Compound & Case & Theory & Remark & Result \\
\hline
the gas-phase dissociative ionization e⁻ + SMe → CH3 + S⁺ + 2 e⁻ & parent molecule: methanethiyl radical & PBE0-D3(BJ)//ωB97X-D3(BJ) & not checked against measurements & thermochemical threshold energy at 0 K 13.57 eV \\
surface reaction TiCl₄* + AlCl₃* → AlCl₄* + TiCl₃* on the Al-terminated γ-TiAl(110) surface & - & harmonic transition-state theory on optB88-vdW//rev-vdW-DF2 & the same calculation in rev-vdW-DF2 missed its lab check on barriers; close to its periodic image, so may depend on the cell's size & log10 of the forward rate constant in s⁻¹ (200 °C, per site at unit coverages) 2.5; log10 of the forward rate constant in s⁻¹ (300 °C, per site at unit coverages) 4.2; log10 of the forward rate constant in s⁻¹ (400 °C, per site at unit coverages) 5.5; log10 of the backward rate constant in s⁻¹ (300 °C, per site at unit coverages) 10.2 \\